r2SCAN+rVV10 run on F6 N1 O2 Os1 (Cmmm) finished: number of electrons in occupied 2p states per F atom = 5.5, normalized first moment of the occupied F 2p projected density of states about the VBM = -3.93 eV
r2SCAN run on Ag1 Au2 Pd1 Sn6 (P21/c) finished: Vzz at the Pd nucleus = 1.34 ×10²¹ V/m², quadrupole asymmetry parameter for palladium = 0.64, magnitude of the Pd quadrupole coupling constant = 21.3 MHz, position of the highest-frequency peak in the palladium NQR spectrum = 5.99 MHz, Vzz at the Ag nucleus = 4.85 ×10²¹ V/m², quadrupole asymmetry parameter for silver = 0.41